Computed values

crystal  symmetry  method  remark  result
Ta3Nb3Sn2  R32  MACE-MPA-0 (machine-learned potential)  without LO-TO splitting  highest phonon wavenumber at q = 0 (without LO–TO splitting) 141 cm⁻¹
Zn2SSe  P3m1  PBEsol  -  lowest zone-center optical phonon frequency (negative if imaginary) 59.80 cm⁻¹